Ag$_{3}$CoC$_{6}$P$_{6}$ [P$\bar{3}$1m] was studied in DFT (LDA) (remark: doubtful: it relaxed to a cell whose proportions differ from the given one's by over 8%), where its volume equals 18.9 Å^3/atom.
Pd$_{2}$SrP$_{4}$ [I4/mmm] was studied in PET-MAD-S 1.6 (machine-learned potential), where its volume equals 19.4 Å^3/atom.